First-principles data

With transition-state theory on r2SCAN+rVV10, we obtain for the reaction O-H* + Ru(tmm)(CO)3 → O-Ru(CO)3(tmm·H)* (Ru(tmm)(CO)3 = tricarbonyl(trimethylenemethane)ruthenium) at a full inhibitor layer of CF3COOH (bound by CF3COOH + OH* → C2O2F3* + H2O; 3.4 per nm²), less one molecule per cell, on amorphous SiO2 with 4.1 OH/nm² (1.45 nm² slab cell, gas phase at 10 Pa) (remark: not checked against measurements; from a constrained structure, not a true saddle; one patch of a glass that a learned potential made; the slab has a lower form; with estimated vibrations) an Ea(from adsorbed state, 250 °C) in the Arrhenius rate law of 1.18 eV, a log₁₀ of the Arrhenius prefactor for the surface reaction starting from the adsorbed state, in s⁻¹, at 250 °C of 11.9, a log k (base 10, k in s⁻¹) for the surface reaction from the adsorbed state at 250 °C of 0.6, a log10 of the rate constant of the reverse reaction in s⁻¹ at 250 °C of 5.1 and a base-10 logarithm of the per-site forward rate in s⁻¹ at 250 °C, assuming no reverse reaction of -7.6. Calculations on the reaction HfCl4 → HfCl3* + Cl* on fluorine-functionalized amorphous Al2O3 at a coverage of 7.2 F/nm² (1.11 nm² slab cell, gas phase at 10 Pa) with transition-state theory on optB88-vdW//r2SCAN+rVV10 (remark: r2SCAN+rVV10 missed its lab check on sticking probabilities; an unconfirmed saddle; includes a rearrangement of the surface; one patch of a glass that a learned potential made; the slab has a lower form; with estimated vibrations) yield an Ea(from adsorbed state, 250 °C) in the Arrhenius rate law of 0.25 eV, a log k (base 10, k in s⁻¹) for the surface reaction from the adsorbed state at 250 °C of 10.6 and a base-10 logarithm of the per-site forward rate in s⁻¹ at 250 °C, assuming no reverse reaction of 4.1. Calculations on the reaction HfCp(NMe2)3 → C11H22HfN3* + H* (by C-H scission; HfCp(NMe2)3 = (cyclopentadienyl)tris(dimethylamido)hafnium) on Ru(0001), with a full layer of H in fcc hollows (1.01 nm² cell, gas at 10 Pa) with transition-state theory on rev-vdW-DF2//r2SCAN+rVV10 (remark: this method missed its lab check on sticking probabilities; a lower, reacted state exists; another reaction may be faster) yield an Ea(from adsorbed state, 250 °C) in the Arrhenius rate law of 1.10 eV, a log k (base 10, k in s⁻¹) for the surface reaction from the adsorbed state at 250 °C of 2.7, a log10 of the rate constant of the reverse reaction in s⁻¹ at 250 °C of 10.8 and a log10 of the reactive sticking coefficient at 250 °C of -9.1. Calculations on the reaction pyridine → C5H4N* + H* (by C-H scission) on W(110) (clean surface) (1.13 nm² slab cell, gas phase at 10 Pa) with transition-state theory on optB88-vdW//r2SCAN+rVV10 (remark: r2SCAN+rVV10 missed its lab check on sticking probabilities) yield an Ea(from adsorbed state, 250 °C) in the Arrhenius rate law of 0.64 eV, a log k (base 10, k in s⁻¹) for the surface reaction from the adsorbed state at 250 °C of 7.4, a log10 of the rate constant of the reverse reaction in s⁻¹ at 250 °C of 4.4 and a log10 of the reactive sticking coefficient at 250 °C of 0.0. With transition-state theory on r2SCAN+rVV10, we obtain for the reaction Si(OH)(OtBu)3 → C12H27O4Si* + H* (by O-H scission, opening one of the surface's Si-N bonds; Si(OH)(OtBu)3 = tris(tert-butoxy)(hydroxy)silane) on amorphous Si3N4 with surface densities of 4.3 NH2 and 4.3 NH per nm² (1.16 nm² slab cell, gas phase at 10 Pa) (remark: this method missed its lab check on sticking probabilities; a lower path may exist; crowded by its periodic images; its edge-sharing tetrahedra may be unusually reactive; one patch of a glass that a learned potential made; the slab has a lower form) an Ea(from adsorbed state, 250 °C) in the Arrhenius rate law of 0.90 eV, a log₁₀ of the Arrhenius prefactor for the surface reaction starting from the adsorbed state, in s⁻¹, at 250 °C of 12.6, a log k (base 10, k in s⁻¹) for the surface reaction from the adsorbed state at 250 °C of 4.0, a log10 of the rate constant of the reverse reaction in s⁻¹ at 250 °C of 0.9 and a base-10 logarithm of the per-site forward rate in s⁻¹ at 250 °C, assuming no reverse reaction of 1.5. Calculations on the reaction [C2H5S]* + HfCl4 → Cl* + [C2H5S]HfCl3 at a full inhibitor layer of ethanethiol (bound by EtSH → C2H5S* + ½ H2; 6.1 per nm²) on Cu(111) (clean surface) (1.48 nm² slab cell, gas phase at 10 Pa) with transition-state theory on optB88-vdW//r2SCAN+rVV10 (remark: not checked against measurements; a lower path may exist; from a constrained structure, not a true saddle; the top may be a constrained point on the way into the layer; with estimated vibrations) yield an Ea(from adsorbed state, 250 °C) in the Arrhenius rate law of 1.24 eV, a log k (base 10, k in s⁻¹) for the surface reaction from the adsorbed state at 250 °C of 0.8, a log10 of the rate constant of the reverse reaction in s⁻¹ at 250 °C of 11.7 and a log10 of the reactive sticking coefficient at 250 °C of -12.8. With transition-state theory on r2SCAN+rVV10, we obtain for the reaction MoO2(acac)2 → MoO(acac)2* + O* (MoO2(acac)2 = bis(acetylacetonato)dioxomolybdenum) at a full inhibitor layer of acetic acid (bound by AcOH → C2H3O* + O* + ½ H2; 3.9 per nm²) on bare Mo(110) (1.54 nm² cell, gas at 10 Pa) (remark: not checked against measurements; with estimated vibrations) an Ea(from adsorbed state, 250 °C) in the Arrhenius rate law of 0.59 eV, a log₁₀ of the Arrhenius prefactor for the surface reaction starting from the adsorbed state, in s⁻¹, at 250 °C of 13.1, a log k (base 10, k in s⁻¹) for the surface reaction from the adsorbed state at 250 °C of 7.4 and a base-10 logarithm of the per-site forward rate in s⁻¹ at 250 °C, assuming no reverse reaction of 4.1. Calculations on the reaction HfCl4 → HfCl3* + Cl* at a full inhibitor layer of aniline (bound by aniline → C6H6N* + ½ H2; 4.5 per nm²) on clean TiN (100) facet (1.78 nm² slab cell, gas phase at 10 Pa) with transition-state theory on rev-vdW-DF2//r2SCAN+rVV10 (remark: not checked against measurements; from a constrained structure, not a true saddle; the inhibitors move aside, over an unknown barrier; with estimated vibrations) yield an Ea(from adsorbed state, 250 °C) in the Arrhenius rate law of 1.54 eV, a log k (base 10, k in s⁻¹) for the surface reaction from the adsorbed state at 250 °C of -3.3 and a log10 of the reactive sticking coefficient at 250 °C of -18.5. With transition-state theory on HSE06-D3(BJ)//r2SCAN+rVV10, we obtain for the reaction Hf(NEtMe)4 → HfC12H32N4(H)* (in which the surface's O-H bond parts, with what it took from the surface in brackets; Hf(NEtMe)4 = tetrakis(ethylmethylamido)hafnium) at a full inhibitor layer of (dimethylamino)trimethylsilane (bound by SiMe3(NMe2) + H* → SiC3H9* + C2H7N; 2.5 per nm²) on amorphous HfO2 with 6.7 OH/nm² (1.19 nm² slab cell, gas phase at 10 Pa) (remark: not checked against measurements; an unconfirmed saddle; one patch of a glass that a learned potential made; with estimated vibrations) an Ea(from adsorbed state, 250 °C) in the Arrhenius rate law of 0.68 eV, a log k (base 10, k in s⁻¹) for the surface reaction from the adsorbed state at 250 °C of 6.0 and a base-10 logarithm of the per-site forward rate in s⁻¹ at 250 °C, assuming no reverse reaction of -1.3. Calculations on the reaction [C4H9S]* + HfCl4 → Cl* + [C4H9S]HfCl3 at a full inhibitor layer of butanethiol (bound by BuSH + OH* → C4H9S* + H2O; 5.7 per nm²) on Co native oxide surface model: wurtzite CoO(0001), 5.7 OH/nm², all bridging (1.40 nm² slab cell, gas phase at 10 Pa) with transition-state theory on r2SCAN+rVV10 (remark: not checked against measurements; from a constrained structure, not a true saddle; with estimated vibrations) yield an Ea(from adsorbed state, 250 °C) in the Arrhenius rate law of 2.84 eV, a log₁₀ of the Arrhenius prefactor for the surface reaction starting from the adsorbed state, in s⁻¹, at 250 °C of 11.7, a log k (base 10, k in s⁻¹) for the surface reaction from the adsorbed state at 250 °C of -15.7 and a log10 of the reactive sticking coefficient at 250 °C of -30.1. With transition-state theory on rev-vdW-DF2//r2SCAN+rVV10, we obtain for the reaction BuSH → SBu* + H* (by S-H scission, opening one of the surface's Si-Si bonds; BuSH = butanethiol) on Si(100)-(2×1) with two H per dimer, one on each dimer atom (1.18 nm² slab cell, gas phase at 10 Pa) (remark: this method missed its lab check on sticking probabilities) an Ea(from adsorbed state, 250 °C) in the Arrhenius rate law of 1.28 eV, a log k (base 10, k in s⁻¹) for the surface reaction from the adsorbed state at 250 °C of 0.0, a log10 of the rate constant of the reverse reaction in s⁻¹ at 250 °C of -3.7 and a log10 of the reactive sticking coefficient at 250 °C of -14.0.